| Crystal | Case | Method | Intrinsic activation energy of the surface step, from the adsorbed reactant [eV] |
|---|---|---|---|
| surface reaction CCCCC_ads → CCC_ads + C2_ads over Mo(321) | - | RPBE//rev-vdW-DF2 | 0.57 |
| SiOC(CH3)(CHC(CH3)(O))(a) fragmentation to acac(a) + Si(a) on (211)-oriented rhodium | acac: acetylacetonate | RPBE//rev-vdW-DF2 | 0.93 |